DFT results

crystal, space group, system, functional, remark, result
N diffusion along the Σ9 (221)[1-10] symmetric tilt grain boundary in bcc Mo, -, -, GGA-PBEsol, the same calculation in r2SCAN missed its lab check, energy difference between substitutional N and the most stable state of N there 0.47 eV; energy of the N interstitial relative to the lowest-energy N configuration there 0.00 eV
3C-SiC, F-43m, "Pt on Si's site, 3C polytype, charge 0, spin 1, about Cs symmetry, nucleus: C with 3 Si at 1.85 to 1.89 Å and 1 Pt at 2.04 Å, 2.04 Å from the atom with the most spin", HSE, the ground state is unsure, smallest-magnitude principal value of the ¹³C hyperfine tensor -1.59 MHz; ¹³C hyperfine principal value A2 (intermediate in magnitude) 3.27 MHz; A(¹³C) principal value (largest in magnitude) 21.4 MHz; core-polarization correction to the ¹³C Fermi-contact hyperfine coupling -9.13 MHz
Si, Fd-3m, "oxygen at a substitutional silicon site at the extrinsic stacking fault on the (111) plane, charge 0", PBEsol on rescaled r2SCAN geometries (VASP), not checked against measurements, "E_seg at the site nearest the fault plane, negative for binding 0.010 eV; ΔE_seg (most favorable site near the fault, negative = segregation favored) -0.023 eV"
Ge(110) surface with each topmost Ge atom bonded to one H atom, -, "etch step (*Ge)(*GeH)2Ge• + COF2(g) → (*Ge)(*GeH)2GeF + COF(g) (the dangling bond taking F from COF2), 1.36 nm² cell", transition-state theory on rev-vdW-DF2//r2SCAN+rVV10, r2SCAN+rVV10 missed its lab check on barriers; semilocal DFT tends to lower or remove radicals' barriers, log10 of the elementary-step rate per free surface site in s⁻¹ from the gas at p = 1 Torr and T = 25 °C -12.5; log10 of the elementary-step rate per free surface site in s⁻¹ from the gas at p = 1 Torr and T = 250 °C -5.8; log10 of the elementary-step rate per free surface site in s⁻¹ from the gas at p = 1 Torr and T = 600 °C -2.0; log₁₀ of the surface reaction rate constant k (s⁻¹) from the adsorbed state at 25 °C -4.4; log₁₀ of the surface reaction rate constant k (s⁻¹) from the adsorbed state at 250 °C 3.0
adsorbed HCOOH on the iridium (111) surface already bearing 1.9 methylcyclopentadienyl groups per square nanometer, -, 1.61 nm² cell, r2SCAN+rVV10//rev-vdW-DF2, the same calculation in rev-vdW-DF2 missed its lab check on clean surfaces, E_ads (negative if bound) -0.82 eV
"substrate-free HfO2 film 6 cation layers thick, cut parallel to the (010) plane of the antipolar Pbca crystal", -, "indexed on a 10.0 × 5.2 × 5.0 Å cell, with 2 H2O taken up on each face per 50 Å² cell", LDA on r2SCAN+rVV10 geometries, the same calculation in r2SCAN+rVV10 missed its lab check; the bare film is only metastable, total-energy change on adsorption per H2O added to the pristine slab (negative if stabilizing) -2.621 eV
"NH2/NH-terminated β-Si3N4(0001) (6.0 NH2 nm⁻², 6.0 NH nm⁻²)", -, "band of the Si-N stretch of NH2 bonded to Si (3 modes per cell) at the reacting site before the step N-H* + Mo(NtBu)2(NMe2)2 → N-Mo(NtBu)2(NMe2)* + HNMe2, 1.5 nm² cell", GGA-PBEsol, "not checked against measurements; rough, from few k-points", "absolute IR intensity A per cell (E ∥ surface, both directions summed) 320 km/mol"
Ru(acac)3* ⟶ Ru(CH3C(O)CHC(CH2)O)(acac)2* + H* over Ru(0001) at a precoverage of 5.7 NH nm⁻², -, "1.59 nm² cell, acac: acetylacetonate", harmonic transition-state theory on optB88-vdW//rev-vdW-DF2, "the same calculation in rev-vdW-DF2 missed its lab check on clean surfaces' barriers; any barrier to entering the layer is left out; may be too fast, as any rise to the separated fragments isn't counted", "log10(sr) at 300 °C, with sr the reactive sticking coefficient without blocking by the layer 0.0"
*CH3NN → *CH2NN + *H over Pt(111), -, -, rev-vdW-DF2, -, d(C–H) at the transition state for the bond being cleaved 1.70 Å; magnitude of the TS imaginary frequency with the slab atoms held fixed 676 cm-1; transition-state net Bader charge of the adsorbate -0.32 e; zero-point energy correction to the forward activation energy -0.18 eV
a-TiSi2O6, -, "one Cl2 molecule, at one cell's bottleneck, in a ring of 4 Ti, 5 Si and 9 O atoms, centred 2.2 Å from the nearest atom of the undisturbed glass, closest contact Cl to O 2.61 Å, at the transition state", r2SCAN+rVV10, "a learned potential made the glass; bonds of the glass change; for the intact gas, which may also react with the glass; counted from a lower form of the glass; a lower path may be missing", highest harmonic eigenfrequency of the guest with the glass immobilised 580 cm-1; harmonic wavenumber ν̃ of the 2nd highest guest mode in a rigid glass matrix 260 cm-1; 3rd highest harmonic eigenfrequency of the guest with the glass immobilised 190 cm-1; 4th highest harmonic eigenfrequency of the guest with the glass immobilised 180 cm-1; 5th highest harmonic eigenfrequency of the guest with the glass immobilised 80 cm-1
H transfer to the surface (Ti(CH3)Cl3* → Ti(CH2)Cl3* + H*) on the Si-terminated C54-TiSi2(111) slab with a preadsorbed Si adlayer of 8.8 atoms nm⁻², -, 1.36 nm² cell, RPBE//rev-vdW-DF2, "only an estimate, as no saddle converged; the reactant is unbound in this method, so this means little", "ETS − EIS, with the adsorbed reactant as initial state 0.89 eV"
α-cristobalite SiO2(101) with a single-silanol density of 4.9 nm⁻², -, "band of the skeletal bend at C bonded to O and Ru (mixed with the skeletal bend at Ru bonded to seven C and O; skeletal bend at CH bonded to two C and Ru; the highest in wavenumber of 3 such; 2 modes per cell) at the reacting site before the step O-Ru(C5H5)(CO)2* + H2O → O-Ru(OH)(CO)2* + CpH (earlier: RuCpEt(CO)2 binds at O-H and loses Et as C2H6), 1.6 nm² cell", r2SCAN+rVV10, such values missed their lab check in r2SCAN+rVV10, intensity-weighted harmonic frequency ΣI_iω_i/ΣI_i 581 cm-1; ν̃_harm with H replaced by ²H 561 cm-1
amorphous InGaZn4O7 with an amorphous Al2O3 overlayer, -, Zn atom (bonded to 1 N at 1.93 Å and 3 O at 1.95 to 2.17 Å; bonded to the added N; 2.9 Å into the amorphous InGaZn4O7 from the interface) at an O vacancy with added N (charge 0; spin moment 1 μB; 2.2 Å into the amorphous InGaZn4O7 from the interface) in a stack, r2SCAN ΔSCF on HSE06 geometries, atoms' shifts narrowly missed their lab check; one small model of the interface; the mean of any spin-split line, Zn 2p core-level shift with respect to the mean binding energy in the interior of a-InGaZn4O7 without the defect 0.11 eV
TiN(111)/o-Hf0.5Zr0.5O2/TiN(111) heterostructure with extra O at an areal density of 5.6 nm⁻², -, Ti atom (bonded to 4 N at 2.05 to 2.13 Å and 2 O at 2.14 to 2.21 Å; bonded to the added N; in the electrode's outer plane that the polarization points towards) at interstitial N (1.5 Å outside the electrode's outer plane that the polarization points towards) in a stack, r²SCAN, one small model of the interface; the oxide has a head-to-head domain wall; includes a wider rearrangement of the stack, ground-state net Bader charge on the titanium atom 1.78 e
OH adlayer on the Al-terminated Ni2Al3 (10-11) facet, -, 1.21 nm² cell, optB88-vdW//rev-vdW-DF2, not checked against measurements; the surface itself rearranges; at best metastable in rev-vdW-DF2, "average formation energy per adsorbate at a coverage of 14.1 nm⁻², relative to gas-phase H2O and H2 -1.65 eV; average formation energy per adsorbate at a coverage of 14.9 nm⁻², relative to gas-phase H2O and H2 -1.61 eV; average formation energy per adsorbate at a coverage of 16.5 nm⁻², relative to gas-phase H2O and H2 -1.52 eV; average formation energy per adsorbate at a coverage of 17.4 nm⁻², relative to gas-phase H2O and H2 -1.45 eV"
α-Al2O3, R-3c, "magnesium-hydrogen pair (Mg_Al–H_i), net spin 1 μB at charge -1 and 0 μB at charge -2, in a metastable form at charge -1", HISS, one charge is never the lowest (negative U); the pair isn't bound at some charges; such values missed their lab check, "ΔE_rel at q = -1, initial geometry q = -2 2.78 eV; mean number of phonons emitted (Huang–Rhys factor) on relaxing in charge state -1 from the charge -2 geometry 48; 1D effective phonon energy ħΩ, charge -1, -1/-2 CCD 54 meV; ΔE_rel at q = -2, initial geometry q = -1 2.68 eV; mean number of phonons emitted (Huang–Rhys factor) on relaxing in charge state -2 from the charge -1 geometry 46; 1D effective phonon energy ħΩ, charge -2, -1/-2 CCD 54 meV"
InAs, F-43m, "under a constant hydrostatic tension of 2 GPa, in shear on (111) along [11-2], other stresses relaxed, stress and strain counted from the hydrostatic state", r²SCAN, -, relative volume change at 42% shear strain -5.7 %; relative volume change at 45.5% shear strain -6.9 %; relative volume change at 49% shear strain -8.1 %
substitutional Mg at the Si site 3.4 Å below the Si/Ti-terminated TiSi(210) surface, -, axes b < c < a, BEEF-vdW on rescaled rev-vdW-DF2 geometries, the same calculation in rev-vdW-DF2 missed its lab check on pure metals, formation energy of substitutional Mg on the Si site (referenced to the elemental solids) 2.84 eV; energy of segregation from the corresponding site 5.0 Å deep to this site (negative if favorable) 0.17 eV
amorphous 1:4:1 indium-gallium-zinc oxide, -, "O atom (bonded to 2 Ga; to 3 Ga without the defect; 3.18 Å from the defect) at an O vacancy (charge 0; the missing O was bonded to 2 Ga; nearest metals Ga at 1.7 Å, Ga at 1.7 Å, Zn at 2.7 Å, Ga at 2.9 Å and Zn at 3.1 Å)", r²SCAN, "such values missed their lab check; a learned potential made the glass; the sign means little, as η is near 1", nuclear quadrupole coupling constant C_Q of ¹⁷O 5.43 MHz; EFG asymmetry parameter η 0.97
bare Co(0001), -, "surface Co atom (bonded to 9 Co, and to N of the adsorbate; 0.2 Å above the adsorbate-free surface's top heavy atom) beside intact adsorbed BuNH2, coverage 1.19 per nm²", r2SCAN ΔSCF on r2SCAN+rVV10 geometries, "its lab check passed, but had no case like this; its calibration, in a metal, may not carry over; about the mean of a spin-split line", "Co 2p3/2 binding energy (referenced to the Fermi level, calibrated to one measured line) 778.33 eV"
"aqueous NbO(OH)2-ONbO(OH)2 + H2O2 reaction (Nb–O cleaved, etchant O–O bond preserved, Nb2O5 cluster model)", -, "3 further explicit waters, etchant at 1 mol/L, a path on which the metal first binds the new group", PBE0-D3(BJ)/SMD//B3LYP-D4, "this method missed its lab check; includes the metal's uptake of water; the metal may hold too few waters; forms with a further bridge, which can be much lower, were left out", "Gibbs energy change ΔG for forming the prereaction complex from the separated reactants at 25 °C -7.7 kJ mol⁻¹; Gibbs free energy of the second intermediate (bond intact, new non-water ligand on the metal) relative to the separated reactants at 25 °C -4.7 kJ mol⁻¹; free energy of the H-transfer transition state TS3 relative to the isolated reactants at 25 °C -5.0 kJ mol⁻¹"
Rh, Fm-3m, "(111) cleavage through a layer of substitutional Te on Rh sites, 4.0 Te per nm² or 1 per 4 primitive cells of the plane, neutral cell, cut between atomic planes 2.19 Å apart", r2SCAN+rVV10 on r2SCAN geometries, not checked against measurements, ideal work of separation to form two relaxed surfaces 4.03 J m⁻²
HfB2, P6/mmm, "fluorine trapped by the hafnium vacancy, F next to 6 B and 2 Hf", PBEsol on rescaled r2SCAN geometries, not checked against measurements, "binding energy Eb between the vacancy and the F interstitial (zero-point vibrations omitted, positive if binding is favourable) 3.24 eV; energy released when the vacancy captures an interstitial F atom (positive if exothermic, with r²SCAN zero-point correction) 3.28 eV"
splitting of surface-bound MoF6 into adsorbed MoF5 and one fluorine adatom on the silicon-terminated (112) face of tetragonal MoSi2 precovered with 4.8 iodine atoms per square nanometer, -, 1.24 nm² cell, harmonic transition-state theory on optB88-vdW//rev-vdW-DF2, "the same calculation in rev-vdW-DF2 missed its lab check on clean surfaces' barriers; the surface itself rearranges; the layer rearranges into a higher form than its reference, and a lower one may exist; any barrier to entering the layer is left out; may be too fast, as any rise to the separated fragments isn't counted", "log10(sr) at 300 °C, with sr the reactive sticking coefficient without blocking by the layer 0.0"